Calculated properties

crystal  space group  system  method  remark  result
Mn2NiHgO6  R-3, rhombohedral  (0001) facet  r²SCAN+U  -  IP 5.74 eV
Mg3VO4  Cmmm  temperature: 300, grain: 20  r²SCAN+U  without scattering by spins  r2SCAN+U Boltzmann-transport lattice thermal conductivity κl along the highest-κ direction at 300 K 34.76 W/m-K; average lattice thermal conductivity of the isotopically pure crystal at 300 K (BTE, r2SCAN+U) 32.91 W/m-K; κph,a (300 K, r2SCAN+U BTE) 27.68 W/m-K; b-axis lattice thermal conductivity κl at T = 300 K from Boltzmann transport theory at the r²SCAN+U level 30.82 W/m-K; phonon thermal conductivity in the c direction at 300 K from the BTE with r2SCAN+U force constants 34.76 W/m-K
MoInBaRbO6  F-43m, cubic  -  r²SCANh  -  calculated Eg^dir 3.52 eV; ρ_calc 6.43 g/cm3; energy relative to competing phases 78 meV atom⁻¹
Sn2GeTe3  P31, trigonal  -  r2SCAN meta-GGA  -  volume per atom 31.5 Å3/atom